Simulation summary

Within r2SCAN, scheelite-type lithium scandium tetrafluoride (300 K) is found to have a lattice thermal conductivity within one 100 nm grain (a) of 4.2 W/(m K), a lattice thermal conductivity within one 100 nm grain (b) of 4.2 W/(m K) and a lattice thermal conductivity within one 100 nm grain (c) of 4.6 W/(m K).
Pr2TiO5 (#62) (600 K) was studied in r2SCAN, where its lattice thermal conductivity within one 100 nm grain (a) equals 1.7 W/(m K), its lattice thermal conductivity within one 100 nm grain (b) equals 3.2 W/(m K) and its lattice thermal conductivity within one 100 nm grain (c) equals 1.6 W/(m K).
Within r²SCAN+rVV10, CsTbSiS4 (P212121) (at 300 K) is found to have a lattice thermal conductivity within one 100 nm grain (a) of 0.85 W/(m K), a lattice thermal conductivity within one 100 nm grain (b) of 1.4 W/(m K) and a lattice thermal conductivity within one 100 nm grain (c) of 0.41 W/(m K).
Within r2SCAN, Cs2Sn(IO3)6 (R-3) (at 300 K) is found to have a lattice thermal conductivity within one 100 nm grain (a) of 0.85 W/(m K), a lattice thermal conductivity within one 100 nm grain (b) of 0.85 W/(m K) and a lattice thermal conductivity within one 100 nm grain (c) of 0.95 W/(m K).